[DFT-r2SCAN] NbO7Y3 in #2: elastic constant C11 = 295 GPa, elastic constant C12 = 114 GPa, elastic constant C13 = 118 GPa, elastic constant C22 = 249 GPa, elastic constant C23 = 96.1 GPa, elastic constant C33 = 293 GPa
[DFT-r2SCAN] HfRuSn in #189: elastic constant C11 = 258 GPa, elastic constant C12 = 186 GPa, elastic constant C13 = 106 GPa, elastic constant C33 = 248 GPa, elastic constant C44 = 91.6 GPa
[r²SCAN+rVV10] C8H4O6U in #15: elastic constant C11 = 26.3 GPa, elastic constant C12 = 13.3 GPa, elastic constant C13 = 23.2 GPa, elastic constant C22 = 53.9 GPa, elastic constant C23 = 41.8 GPa, elastic constant C33 = 82.3 GPa
[DFT-r2SCAN] B4NbTa2W in #38: elastic constant C11 = 588 GPa, elastic constant C12 = 193 GPa, elastic constant C13 = 157 GPa, elastic constant C22 = 534 GPa, elastic constant C23 = 180 GPa, elastic constant C33 = 589 GPa
[DFT-r2SCAN] MoW3 in #123: elastic constant C11 = 503 GPa, elastic constant C12 = 226 GPa, elastic constant C13 = 196 GPa, elastic constant C33 = 536 GPa, elastic constant C44 = 138 GPa, elastic constant C66 = 171 GPa
[DFT-r2SCAN] Au2Ca3La in #26: elastic constant C11 = 59.2 GPa, elastic constant C12 = 28.5 GPa, elastic constant C13 = 37.5 GPa, elastic constant C22 = 34.1 GPa, elastic constant C23 = 26.6 GPa, elastic constant C33 = 48.3 GPa
[DFT-r2SCAN] Cu2Ga3Mg4 in #12: elastic constant C44 = 48.3 GPa, elastic constant C55 = 27.1 GPa, elastic constant C66 = 28.3 GPa, elastic constant C15 = -5.2 GPa, elastic constant C25 = -16.7 GPa, elastic constant C35 = 2.9 GPa
[r²SCAN+rVV10] Ga2S4Te in #87: elastic constant C11 = 63.6 GPa, elastic constant C12 = -7.2 GPa, elastic constant C13 = 13.6 GPa, elastic constant C33 = 111 GPa, elastic constant C44 = 21.9 GPa, elastic constant C66 = 20.5 GPa
[DFT-r2SCAN] Ag2O4SiZn in #82: elastic constant C16 = -3.2 GPa
[r²SCAN+U] FeNi2O6Sb in #146: elastic constant C15 = 3.7 GPa
[r²SCAN+U] Cr2O5Ti in #15: elastic constant C11 = 294 GPa, elastic constant C12 = 128 GPa, elastic constant C13 = 136 GPa, elastic constant C22 = 392 GPa, elastic constant C23 = 138 GPa, elastic constant C33 = 369 GPa
[DFT-r2SCAN] LaIr2P in Cmcm: elastic constant C44 = 87.2 GPa, elastic constant C55 = 106 GPa, elastic constant C66 = 67.8 GPa
[DFT-r2SCAN] AlCa3GaSi2 in #44: elastic constant C11 = 143 GPa, elastic constant C12 = 19.5 GPa, elastic constant C13 = 27.7 GPa, elastic constant C22 = 88.4 GPa, elastic constant C23 = 24.8 GPa, elastic constant C33 = 122 GPa
[DFT-r2SCAN] LaMg2Pd in #63: elastic constant C44 = 30.8 GPa, elastic constant C55 = 44.1 GPa, elastic constant C66 = 20.4 GPa
[r²SCAN+rVV10] C28H22CuN8O6 in #2: elastic constant C24 = -1.8 GPa, elastic constant C25 = -2.7 GPa, elastic constant C26 = 4.2 GPa, elastic constant C34 = 6.0 GPa, elastic constant C35 = -16.6 GPa, elastic constant C36 = 2.7 GPa
[DFT-r2SCAN] Ag5O4Te in #12: elastic constant C44 = 9.5 GPa, elastic constant C55 = 42.5 GPa, elastic constant C66 = 39.1 GPa, elastic constant C15 = -5.4 GPa, elastic constant C25 = 0.1 GPa, elastic constant C35 = 23.5 GPa
[DFT-r2SCAN] AgSc2Zn in #63: elastic constant C11 = 114 GPa, elastic constant C12 = 80.7 GPa, elastic constant C13 = 55.9 GPa, elastic constant C22 = 128 GPa, elastic constant C23 = 52.3 GPa, elastic constant C33 = 145 GPa
[DFT-r2SCAN] As4Ca2Co3 in #115: elastic constant C11 = 189 GPa, elastic constant C12 = 39.9 GPa, elastic constant C13 = 57.2 GPa, elastic constant C33 = 128 GPa, elastic constant C44 = 57.2 GPa, elastic constant C66 = 51.1 GPa
[r²SCAN+rVV10] Ba2HfSSe3 in #71: elastic constant C44 = 20.5 GPa, elastic constant C55 = 18.9 GPa, elastic constant C66 = 28.2 GPa
[DFT-r2SCAN] Au2Cu2Ni in #12: elastic constant C11 = 212 GPa, elastic constant C12 = 161 GPa, elastic constant C13 = 130 GPa, elastic constant C22 = 200 GPa, elastic constant C23 = 152 GPa, elastic constant C33 = 225 GPa
[DFT-r2SCAN] B2S4Sn in #14: elastic constant C44 = 29.9 GPa, elastic constant C55 = 20.7 GPa, elastic constant C66 = 24.7 GPa, elastic constant C15 = -7.9 GPa, elastic constant C25 = -0.8 GPa, elastic constant C35 = -26.5 GPa
[DFT-r2SCAN] CFe2Sn2Y2 in #12: elastic constant C46 = -1.6 GPa
[DFT-r2SCAN] CGaNbZr in #187: elastic constant C11 = 289 GPa, elastic constant C12 = 97.2 GPa, elastic constant C13 = 110 GPa, elastic constant C33 = 259 GPa, elastic constant C44 = 116 GPa
[DFT-r2SCAN] Co3Fe3Ge2 in #47: elastic constant C11 = 347 GPa, elastic constant C12 = 93.1 GPa, elastic constant C13 = 159 GPa, elastic constant C22 = 351 GPa, elastic constant C23 = 146 GPa, elastic constant C33 = 252 GPa